Formula & Space group & Case & Method & Remark & Result \\
\hline
beta1-Cu$_{3}$Al & Fm$\bar{3}$m & $\mathrm{Cd_{Al}}$ defect, 1 in 8 & r2SCAN+SOC & doubtful: it includes the strain energy of another functional's geometry & substitutional energy 1.1 eV \\
SrAu$_{2}$AgZn$_{2}$ & P$\bar{3}$m1 & - & HISS+SOC & - & computed bandgap 0.0 eV \\
Tl$_{2}$TeCl$_{2}$Br$_{4}$ & C2/m & (110)-oriented surface, 11.9 Å film & PBEsol & - & CBM depth below vacuum 4.3 eV \\
Li$_{3}$AlCu$_{12}$ & Im$\bar{3}$m & - & r²SCAN & - & DOS within ~0.4 eV of E$_{F}$ 0.302 states/eV per atom; formation energy referenced to the Pm$\bar{3}$m phases of LiCu$_{3}$ and AlCu$_{3}$ -9.487 meV atom⁻¹ \\
Sc$_{5}$Ge$_{3}$ & P6$_{3}$/mcm & $\mathrm{Al_{Ge}}$ defect, 1 in 12 & r2SCAN+D3(BJ) & - & DOS within ~0.4 eV of E$_{F}$ 0.580 states/eV per atom \\
TiTaNbMo6 & P312 & - & r²SCAN & - & DOS within ~0.4 eV of E$_{F}$ 0.679 states/eV per atom; formation energy referenced to the P$\bar{3}$1m phases of TiTa$_{2}$Mo$_{6}$ and TiNb$_{2}$Mo$_{6}$ 0.284 meV atom⁻¹ \\
NiAu4Cu5 & P4/mmm & - & PET-OMat-S (machine-learned potential) & - & single-crystal elastic constant C44 65.77 GPa; VRH Poisson's ratio 0.400; longitudinal wave velocity of the polycrystalline aggregate 3.694 km s⁻¹; v$_{t}$ (polycrystal) 1.508 km s⁻¹; θ$_{D}$ from the mean sound velocity 210.2 K \\
Rh$_{3}$Sn$_{4}$ & C2/m & (100)-oriented surface, 18.8 Å film & r2SCAN+rVV10 & - & DOS within ~0.2 eV of E$_{F}$ 0.443 states/eV per atom \\
ordered In$_{0.8}$Al$_{0.2}$P$_{0.8}$Sb$_{0.2}$ & I$\bar{4}$m2 & $\mathrm{Ge_{P}}$ defect (next to 4 In), 1 in 12 & r²SCAN & - & substitutional energy 1.2 eV \\
TaPt$_{2}$Ni & Pmmn & - & PET-OMat-S (machine-learned potential) & without LO-TO splitting & top zone-centre optical mode 208 cm⁻¹ \\
ordered PbSnSe$_{0.5}$Te$_{1.5}$ & C2/m & (100)-oriented surface, 14.5 Å film & PBEsol & - & CBM depth below vacuum 4.3 eV \\
CsRbPdS2 & Imm2 & (100) surface, 11.0 Å film & r²SCAN & - & E$_{vac}$ − E$_{VBM}$ 2.5 eV \\
HgInPSe & R3m & (11$\bar{2}$0)-oriented surface, 12.6 Å film & r2SCAN+SOC & doubtful: it includes the strain energy of another functional's geometry & surface energy per unit area 0.4 J m-2 \\
InGa$_{3}$N$_{3}$As & Cm & (010)-oriented surface, 3.5 Å film & r²SCAN & - & computed bandgap 2.3 eV \\
Ga3BAs4 & P1 & neutral As-on-Ga antisite (site 2 of 3), 32-atom cell, from the pure elements & PBEsol & - & defect formation enthalpy ΔH$_{f}$ 2.1 eV \\
Fe$_{2}$PdMn$_{5}$Co & Cm & - & PET-OMat-S (machine-learned potential) & - & VRH shear modulus G 74.58 GPa; polycrystalline Young's modulus (Hill) 184.7 GPa; highest zone-center phonon frequency of the computed cell 253.7 cm⁻¹; formation energy referenced to the C2/m phases of Fe$_{2}$PdMn$_{6}$ and Fe$_{2}$PdCo$_{6}$ 5.092 meV atom⁻¹; VRH Poisson's ratio 0.238; longitudinal wave velocity of the polycrystalline aggregate 5.031 km s⁻¹ \\
Ti$_{3}$Nb$_{2}$C$_{2}$N$_{3}$ & I4/mmm & - & r²SCAN & - & formation energy -1.3 eV atom⁻¹ \\
Ti$_{4}$Rh$_{5}$Al & P4/mmm & - & PBEsol & - & lowest optical-branch frequency at the BZ center (negative for an imaginary mode) 51.69 cm⁻¹ \\
Ba2IrPt3Ge4 & P-4m2 & - & PBEsol & - & DOS within ~0.4 eV of E$_{F}$ 0.545 states/eV per atom \\
La$_{2}$PTe & R$\bar{3}$m & $\mathrm{I_{Te}}$ defect, 1 in 7 & vdW-DF3-opt2 & - & DOS within ~0.4 eV of E$_{F}$ 0.418 states/eV per atom \\
ordered GaAs$_{0.375}$Sb$_{0.625}$ & Pm & neutral $\mathrm{V_{Sb}}$ defect (site 1 of 5), 32-atom cell & PBEsol & doubtful: a label or description may not fit the structure that was computed & DOS within ~0.4 eV of E$_{F}$ 0.239 states/eV per atom \\
BaMo$_{3}$Te$_{3}$ & - & (0001) slab, about 11 Å thick, with Ca for the outermost Ba & PBEsol & - & work function Φ 3.6 eV \\
HfCrAs & P31m & Fe substituting for Cr, 1 in 9 & r²SCAN & doubtful: it includes the strain energy of another functional's geometry & substitutional energy 0.0 eV \\
Hf$_{4}$Pd & I4/mmm & (110)-oriented surface, 4.5 Å film & BLYP & - & work function Φ 3.0 eV \\